DFT results

(100) Pd2La2Mg3 surface (C2/m), 14.4-Å-thick slab; HSE06; calculated band gap: 0.00 eV